{"formula": "Y3InGa3AlN8", "sg": "C222, orthorhombic", "xc": "GGA-PBEsol", "hole mass (harmonic mean over directions) [m_e]": 0.467}
{"formula": "BiSb5Se2Te7", "sg": "Cm", "case": "sheet, 1 layer", "xc": "r2SCAN+D3(BJ)", "hole mass (harmonic mean over directions) [m_e]": 0.412}
{"formula": "ordered WS0.5Se1.5", "sg": "P2/m, monoclinic", "case": "2D form, 2L", "xc": "GGA-PBE", "hole mass (harmonic mean over directions) [m_e]": 1.083}
{"formula": "ordered Ge0.5Si0.5P", "sg": "Cm, monoclinic", "xc": "PBE+D3(BJ)", "hole mass (harmonic mean over directions) [m_e]": 0.317, "shear modulus (Hill average) [GPa]": 33.16, "Young's modulus (Hill average) [GPa]": 77.75}
{"formula": "CSiO4", "sg": "C2221, orthorhombic", "xc": "r²SCAN", "hole mass (harmonic mean over directions) [m_e]": 1.942}
{"formula": "Mg2CdCl6", "sg": "P-31m, trigonal", "xc": "vdW-DF-C09", "remark": "doubtful", "hole mass (harmonic mean over directions) [m_e]": 1.808}
{"formula": "BiSbSe2Te", "sg": "R3m, rhombohedral", "xc": "PBE+D3(BJ)", "hole mass (harmonic mean over directions) [m_e]": 0.127, "shear modulus (Hill average) [GPa]": 24.61, "Young's modulus (Hill average) [GPa]": 61.17, "elastic constant C11 [GPa]": 83.57, "elastic constant C12 [GPa]": 24.10}
{"formula": "Mg2SSe", "sg": "R-3m", "xc": "mBJ", "hole mass (harmonic mean over directions) [m_e]": 0.509}
{"formula": "MgCd2C3N6", "sg": "C2/m, monoclinic", "xc": "LDA", "hole mass (harmonic mean over directions) [m_e]": 0.856}
{"formula": "Rb2Cu2Ti2PN3", "sg": "Fmm2, orthorhombic", "xc": "GGA-PBEsol", "hole mass (harmonic mean over directions) [m_e]": 0.998}
{"formula": "SnBiSbTe4", "sg": "R3m, rhombohedral", "case": "2D form, 2L", "xc": "LDA", "hole mass (harmonic mean over directions) [m_e]": 0.401}
{"formula": "ordered Mg0.2Cd0.2Zn0.6S", "sg": "R3m, rhombohedral", "xc": "GGA-PBEsol", "hole mass (harmonic mean over directions) [m_e]": 0.533, "shear modulus (Hill average) [GPa]": 25.25, "Young's modulus (Hill average) [GPa]": 67.56, "elastic constant C11 [GPa]": 103.6, "elastic constant C12 [GPa]": 53.86}
{"formula": "magnesium indium selenide (MgIn2Se4)", "sg": "R-3m, rhombohedral", "case": "2D form, 1L", "xc": "PBE+D3(BJ)", "hole mass (harmonic mean over directions) [m_e]": 1.004}
{"formula": "GeBi2Te4", "sg": "R-3m, rhombohedral", "case": "2D form, 2L", "xc": "rev-vdW-DF2", "hole mass (harmonic mean over directions) [m_e]": 0.269}
{"formula": "zircon-type ScPO4", "sg": "I41/amd", "xc": "TPSS", "remark": "doubtful", "hole mass (harmonic mean over directions) [m_e]": 2.478}
{"formula": "WS2", "sg": "P63/mmc", "case": "sheet, 1 layer", "xc": "GGA-PBEsol", "hole mass (harmonic mean over directions) [m_e]": 0.415}